HSE06@PBE run on LiNbO2 (space group P63/mmc), -1.5% biaxial strain in the (0001) plane finished: theoretical direct band gap = 2.552 eV